DFT results

crystal  symmetry  theory  result
Ba3Ga4Al2  C2/m  DFT (r2SCAN)  mean Bader basin volume (Ba) 29.7 Å³; mean Bader basin volume (Ga) 31.2 Å³; mean Bader basin volume (Al) 20.2 Å³
Li2CaAl2Ge2  R-3m  DFT (r2SCAN)  mean Bader basin volume (Li) 3.5 Å³; mean Bader basin volume (Ca) 14.8 Å³; mean Bader basin volume (Al) 15.3 Å³; mean Bader basin volume (Ge) 38.4 Å³
K6InSn2 intermetallic  #166  DFT (r2SCAN)  mean Bader basin volume (K) 29.2 Å³; mean Bader basin volume (In) 55.1 Å³; mean Bader basin volume (Sn) 78.6 Å³
Cs2Sr2USe6 (cesium strontium uranium selenide)  #12  r2SCAN+rVV10  mean Bader basin volume (Cs) 39.5 Å³; mean Bader basin volume (Sr) 19.8 Å³; mean Bader basin volume (U) 18.8 Å³; mean Bader basin volume (Se) 40.8 Å³